Crystal & Case & Method & Remark & Result \\
\hline
SiOCH model surface of methylated a-SiO₂ (2.8 Si-CH₃/nm², 1.4 OH/nm²) & reaction O-[C3H9Si]* + Ru(dmpd)2 → O-Ru(dmpd)* + [C3H9Si]dmpd (Ru(dmpd)2 = bis(2,4-dimethylpentadienyl)ruthenium) at a full inhibitor layer of (dimethylamino)trimethylsilane (bound by SiMe3(NMe2) + H* → SiC3H9* + C2H7N; 0.7 per nm²), 1.45 nm² supercell, gas pressure 10 Pa & transition-state theory on optB88-vdW//r2SCAN+rVV10 & not checked against measurements; from a constrained structure, not a true saddle; one patch of a glass that a learned potential made; the final products' energy is unknown; the slab may have a lower form; with estimated vibrations & log10 of net reaction events per site per second at 150 °C, disregarding competing reactions -25.8; log10 of net reaction events per site per second at 250 °C, disregarding competing reactions -21.1; log10 of net reaction events per site per second at 350 °C, disregarding competing reactions -17.9 \\
bare Ru(0001) surface & reaction HfCp(NMe2)3 → Hf(C5H5)(NMe2)2* + NMe2* (HfCp(NMe2)3 = (cyclopentadienyl)tris(dimethylamido)hafnium) at a full inhibitor layer of acetic acid (bound by AcOH → C2H3O2* + ½ H2; 7.6 per nm²), 1.57 nm² supercell, gas pressure 10 Pa & transition-state theory on rev-vdW-DF2//r2SCAN+rVV10 & not checked against measurements; a structure isn't fully relaxed; a surface atom is drawn up, over an unknown barrier; from a constrained structure, not a true saddle; the final products' energy is unknown; with estimated vibrations & log10 of net reaction events per site per second at 150 °C, disregarding competing reactions -89.4; log10 of net reaction events per site per second at 250 °C, disregarding competing reactions -73.6; log10 of net reaction events per site per second at 350 °C, disregarding competing reactions -62.9 \\
Cu2O(100) with 5.6 bridging OH per nm² (a model of copper's native oxide), carrying the product of O-H* + Ru(PhEt)(Et-chd) → O-Ru(PhEt)(Et-chd·H)* & reaction Ru(PhEt)(Et-chd·H)* + H2 → Ru(Et-chd·H)(H2)* + PhEt, 1.43 nm² cell, gas at 10 Pa & transition-state theory on optB88-vdW//r2SCAN+rVV10 & not checked against measurements; a lower path may exist; from a constrained structure, not a true saddle; with estimated vibrations & log10 of net reaction events per site per second at 150 °C, disregarding competing reactions -5.5; log10 of net reaction events per site per second at 250 °C, disregarding competing reactions -3.7; log10 of net reaction events per site per second at 350 °C, disregarding competing reactions -2.5; log10 of net reaction events per site per second at 450 °C, disregarding competing reactions -1.6 \\
bare W(110) surface & reaction [CH2O]* + Mo(NtBu)2(NMe2)2 → NMe2* + [CH2O]Mo(NtBu)2(NMe2)* (Mo(NtBu)2(NMe2)2 = bis(tert-butylimido)bis(dimethylamido)molybdenum) at a full inhibitor layer of trimethoxy(propyl)silane (bound by Si(nPr)(OMe)3 → SiC5H13O2* + CH2O* + ½ H2; 2.0 per nm²), 1.48 nm² supercell, gas pressure 10 Pa & transition-state theory on r2SCAN+rVV10 & not checked against measurements; an unconfirmed saddle; the product can fall back, so it assumes a further step that takes 1 s; with estimated vibrations & log10 of net reaction events per site per second at 150 °C, disregarding competing reactions -31.3; log10 of net reaction events per site per second at 250 °C, disregarding competing reactions -29.1; log10 of net reaction events per site per second at 350 °C, disregarding competing reactions -27.5 \\
a-TiO₂ (4.1 OH/nm²) & reaction O-H* + MoCl5 → O-MoCl4* + HCl at a full inhibitor layer of butylphosphonic acid (bound by BuPO3H2 + OH* → PC4H10O3* + H2O; 3.4 per nm²), less one molecule per cell,, 1.46 nm² supercell, gas pressure 10 Pa & transition-state theory on rev-vdW-DF2//r2SCAN+rVV10 & not checked against measurements; from a constrained structure, not a true saddle; one patch of a glass that a learned potential made; the reference layer relaxed to a lower form; with estimated vibrations & log10 of net reaction events per site per second at 250 °C, disregarding competing reactions -9.9; log10 of net reaction events per site per second at 400 °C, disregarding competing reactions -8.1; log10 of net reaction events per site per second at 550 °C, disregarding competing reactions -6.8 \\
amorphous Al2O3 with 7.2 OH per nm² & reaction Ru(tmm)(CO)3 → Ru(tmm)(CO)2* + CO (Ru(tmm)(CO)3 = tricarbonyl(trimethylenemethane)ruthenium) at a full inhibitor layer of acetylacetone (enol) (bound by Hacac + OH* → C5H7O2* + H2O; 3.6 per nm²), 1.11 nm² cell, gas at 10 Pa & transition-state theory on rev-vdW-DF2//r2SCAN+rVV10 & not checked against measurements; a higher saddle may lie on the way; a surface atom is drawn up, over an unknown barrier; an unconfirmed saddle; one patch of a glass that a learned potential made; the slab has a lower form; with estimated vibrations & log10 of net reaction events per site per second at 150 °C, disregarding competing reactions -28.1; log10 of net reaction events per site per second at 250 °C, disregarding competing reactions -22.8; log10 of net reaction events per site per second at 350 °C, disregarding competing reactions -19.2 \\
bare (100) face of TiN & reaction MeSO3H → O3SMe* + H* (by O-H scission, with the H going to the surface's N; MeSO3H = methanesulfonic acid), 1.16 nm² supercell, gas pressure 10 Pa & transition-state theory on optB88-vdW//r2SCAN+rVV10 & r2SCAN+rVV10 missed its lab check on sticking probabilities; its electronic state is in doubt; no saddle was found; the product can fall back, so it assumes a further step that takes 1 s & log10 of net reaction events per site per second at 150 °C, disregarding competing reactions 4.4; log10 of net reaction events per site per second at 250 °C, disregarding competing reactions 4.4; log10 of net reaction events per site per second at 350 °C, disregarding competing reactions 4.0; log10 of net reaction events per site per second at 450 °C, disregarding competing reactions 1.7 \\
amorphous HfO2 with 6.7 OH per nm² & reaction O-H* + HfCl4 → O-HfCl3* + HCl at a full inhibitor layer of hexanethiol (bound by HexSH + OH* → C6H13S* + H2O; 4.2 per nm²), less one molecule per cell,, 1.19 nm² cell, gas at 10 Pa & transition-state theory on r2SCAN+rVV10 & not checked against measurements; a higher saddle may lie on the way; an unconfirmed saddle; one patch of a glass that a learned potential made; the separated products may be too high; with estimated vibrations & log10 of net reaction events per site per second at 150 °C, disregarding competing reactions 3.6; log10 of net reaction events per site per second at 250 °C, disregarding competing reactions 4.1; log10 of net reaction events per site per second at 350 °C, disregarding competing reactions 4.1 \\
bare Co(0001) & reaction Ru(EtCp)(NC4H4) → C11H12NRu* + H* (by C-H scission; Ru(EtCp)(NC4H4) = (ethylcyclopentadienyl)(pyrrolyl)ruthenium), 0.84 nm² cell, gas at 10 Pa & transition-state theory on rev-vdW-DF2//r2SCAN+rVV10 & this method missed its lab check on sticking probabilities; a higher saddle may lie on the way; assumes that the H is carried off; crowded by its periodic images; the adsorbed molecule has a nearly broken bond; with estimated vibrations & log10 of net reaction events per site per second at 150 °C, disregarding competing reactions -1.8; log10 of net reaction events per site per second at 250 °C, disregarding competing reactions 1.2; log10 of net reaction events per site per second at 350 °C, disregarding competing reactions 3.2; log10 of net reaction events per site per second at 450 °C, disregarding competing reactions 4.0 \\
Si(100)-(2×1), with one Cl on each dimer atom & reaction Cl* + SiH4 → H* + SiH3Cl, 1.18 nm² cell, gas at 10 Pa & transition-state theory on optB88-vdW//r2SCAN+rVV10 & r2SCAN+rVV10 missed its lab check on sticking probabilities & log10 of net reaction events per site per second at 150 °C, disregarding competing reactions -15.0; log10 of net reaction events per site per second at 250 °C, disregarding competing reactions -11.8; log10 of net reaction events per site per second at 350 °C, disregarding competing reactions -9.6; log10 of net reaction events per site per second at 450 °C, disregarding competing reactions -8.0 \\
amorphous Ta2O5 with 4.7 OH per nm² & reaction O-H* + HfCl4 → O-HfCl3* + HCl at a full inhibitor layer of acetic acid (bound by AcOH + OH* → C2H3O2* + H2O; 3.9 per nm²), less one molecule per cell,, 1.27 nm² cell, gas at 10 Pa & transition-state theory on r2SCAN+rVV10 & not checked against measurements; one patch of a glass that a learned potential made; other bonds change too; the slab has a lower form; with estimated vibrations & log10 of net reaction events per site per second at 150 °C, disregarding competing reactions 4.2; log10 of net reaction events per site per second at 250 °C, disregarding competing reactions 4.1; log10 of net reaction events per site per second at 350 °C, disregarding competing reactions 4.1 \\
non-crystalline Si₃N₄ with 4.3 surface NH₂ and 4.3 surface NH per square nanometer & reaction [C11H19O2]* + Mo(CO)6 → [C11H19O2]Mo(CO)5* + CO at a full inhibitor layer of 2,2,6,6-tetramethyl-3,5-heptanedione (enol) (bound by Hthd + NH2* → C11H19O2* + NH3; 1.7 per nm²), 1.16 nm² supercell, gas pressure 10 Pa & transition-state theory on rev-vdW-DF2//r2SCAN+rVV10 & not checked against measurements; its edge-sharing tetrahedra may be unusually reactive; one patch of a glass that a learned potential made; the slab has a lower form; with estimated vibrations & log10 of net reaction events per site per second at 150 °C, disregarding competing reactions -20.9; log10 of net reaction events per site per second at 250 °C, disregarding competing reactions -17.0; log10 of net reaction events per site per second at 350 °C, disregarding competing reactions -14.3 \\
bare Cu(111) surface & reaction Ru(EtCp)2 → Ru(EtCp)* + EtCp* (Ru(EtCp)2 = bis(ethylcyclopentadienyl)ruthenium) at a full inhibitor layer of hexanethiol (bound by HexSH → C6H13S* + ½ H2; 6.1 per nm²), 1.48 nm² supercell, gas pressure 10 Pa & transition-state theory on r2SCAN+rVV10 & not checked against measurements; from a constrained structure, not a true saddle; the final products' energy is unknown; the inhibitors move aside, over an unknown barrier; with estimated vibrations & log10 of net reaction events per site per second at 150 °C, disregarding competing reactions -132.4; log10 of net reaction events per site per second at 250 °C, disregarding competing reactions -107.2; log10 of net reaction events per site per second at 350 °C, disregarding competing reactions -90.1 \\
bare Mo(110) & reaction PhCOOH → C7H5O2* + H* (by C-H scission; PhCOOH = benzoic acid), 1.12 nm² cell, gas at 10 Pa & transition-state theory on optB88-vdW//r2SCAN+rVV10 & r2SCAN+rVV10 missed its lab check on sticking probabilities; assumes that the H is carried off; with estimated vibrations & log10 of net reaction events per site per second at 150 °C, disregarding competing reactions 2.7; log10 of net reaction events per site per second at 250 °C, disregarding competing reactions 4.1; log10 of net reaction events per site per second at 350 °C, disregarding competing reactions 4.3; log10 of net reaction events per site per second at 450 °C, disregarding competing reactions 4.2 \\
Si₀.₅Ge₀.₅(100)-2×1 surface with one hydrogen atom bonded to each end of every dimer & reaction Si-H* + SiH2Cl2 → Si-Cl* + SiH3Cl, 1.22 nm² supercell, gas pressure 10 Pa & transition-state theory on optB88-vdW//r2SCAN+rVV10 & r2SCAN+rVV10 missed its lab check on sticking probabilities; one random arrangement of the alloy; with estimated vibrations & log10 of net reaction events per site per second at 150 °C, disregarding competing reactions -12.0; log10 of net reaction events per site per second at 250 °C, disregarding competing reactions -9.6; log10 of net reaction events per site per second at 350 °C, disregarding competing reactions -7.9; log10 of net reaction events per site per second at 450 °C, disregarding competing reactions -6.7 \\
hydroxylated ZrO₂(1̄11) in the monoclinic phase, with 4.5 bridging OH/nm² & reaction C5H7O2* + H2 → Hacac + H* at a full inhibitor layer of acetylacetone (enol) (bound by Hacac + OH* → C5H7O2* + H2O; 3.0 per nm²), 1.33 nm² supercell, gas pressure 10 Pa & transition-state theory on HSE06-D3(BJ)//r2SCAN+rVV10 & r2SCAN+rVV10 missed its lab check on layers' densities and losses; the loss may only thin the layer & log10 of net reaction events per site per second at 150 °C, disregarding competing reactions -23.9; log10 of net reaction events per site per second at 250 °C, disregarding competing reactions -18.7; log10 of net reaction events per site per second at 350 °C, disregarding competing reactions -15.2; log10 of net reaction events per site per second at 450 °C, disregarding competing reactions -12.7 \\